First-principles data

According to HSE06 on r2SCAN geometries, a Zn atom (bonded to 3 O and 1 H; to 4 O without the defect; 1.78 Å from the defect) at interstitial H (charge -1; as H on metal; nearest metals Zn at 1.7 Å, Zn at 1.8 Å, Zn at 3.5 Å, Ga at 3.6 Å and In at 3.7 Å) in reduced-density amorphous InGaZnO<sub>4</sub> (ρ = 5.24 g cm⁻³) (remark: such values missed their lab check; a learned potential made the glass; usually not the lowest form at this charge; includes a lasting rearrangement of the glass) has a quadrupole coupling C_Q of ⁶⁷Zn of 27.2 MHz.

At the DFT-r2SCAN level, a Zn atom (bonded to 5 O at 2.06 to 2.15 Å) in amorphous In-Ga-Zn-O (In:Ga:Zn = 1:1:2) (defect-free, quenched sample 3) (remark: such values missed their lab check; a learned potential made the glass) shows a quadrupole coupling C_Q of ⁶⁷Zn of 11.9 MHz and a field-gradient asymmetry η of 0.36.

At the HSE06 on r2SCAN geometries level, a Zn atom (bonded to 4 O; 3.67 Å from the defect) at an O vacancy (charge 0; the missing O was bonded to 2 In and 1 Zn; nearest metals Zn at 1.7 Å, In at 1.7 Å, In at 2.1 Å, In at 3.2 Å and In at 3.4 Å) in amorphous indium zinc oxide with an atomic In:Zn ratio of 1:1 (remark: such values missed their lab check; a learned potential made the glass) shows a quadrupole coupling C_Q of ⁶⁷Zn of -24.0 MHz.

According to DFT-r2SCAN, a Zn atom (bonded to 4 O; 2.93 Å from the defect) at an O vacancy (charge +2; the missing O was bonded to 3 In; nearest metals In at 2.1 Å, In at 2.3 Å, In at 2.9 Å, Zn at 2.9 Å and Zn at 3.1 Å) in amorphous indium zinc oxide with an atomic In:Zn ratio of 1:5 (remark: such values missed their lab check; a learned potential made the glass; includes a lasting rearrangement of the glass) has a quadrupole coupling C_Q of ⁶⁷Zn of -21.3 MHz and a field-gradient asymmetry η of 0.78.

At the HSE06 on r2SCAN geometries level, a Zn atom (bonded to 4 O; 3.13 Å from the defect) at interstitial H (charge +1; as a hydroxyl; nearest metals Zn at 2.4 Å, Ga at 2.5 Å, Zn at 2.7 Å, Zn at 2.7 Å and Zn at 2.7 Å) in amorphous In-Ga-Zn oxide (In:Ga:Zn = 1:1:4) (remark: such values missed their lab check; a learned potential made the glass; includes a lasting rearrangement of the glass) shows a quadrupole coupling C_Q of ⁶⁷Zn of 32.8 MHz.

According to DFT-r2SCAN, a Zn atom (neighbours O at 1.91, 1.92, 1.98 and 2.31 Å; nearest metal Ga at 2.78 Å; 2.52 Å from the defect) at an O vacancy (charge +2; the missing O was bonded to 1 Ga and 2 Zn; nearest metals Zn at 2.5 Å, Zn at 2.5 Å, Ga at 2.9 Å, Ga at 3.1 Å and Ga at 3.4 Å) in amorphous gallium zinc oxide with an atomic Ga:Zn ratio of 1:2 (remark: such values missed their lab check; a learned potential made the glass; includes a lasting rearrangement of the glass) has a quadrupole coupling C_Q of ⁶⁷Zn of 54.2 MHz and a field-gradient asymmetry η of 0.20.

At the HSE06 on r2SCAN geometries level, a Zn atom (bonded to 3 O; to 4 O without the defect; 2.36 Å from the defect) at an O vacancy holding one H (charge -1; as H on metal; the missing O was bonded to 1 In, 1 Ga and 1 Zn; nearest metals Ga at 2.1 Å, Zn at 2.3 Å, Zn at 3.1 Å, In at 3.4 Å and Zn at 3.5 Å) in amorphous In-Ga-Zn-O (In:Ga:Zn = 1:3:6) (remark: such values missed their lab check; a learned potential made the glass; it may ionize in a larger cell; metals trap two of the electrons, and in HSE06 such forms are almost never as stable as charge +1) shows a quadrupole coupling C_Q of ⁶⁷Zn of 49.2 MHz.